According to DFT-PBEsol, a (110)-oriented film of TiAu2Al (~9 Å thick, outermost Al replaced by Ga) has a net magnetic moment of 0.3 μB per atom.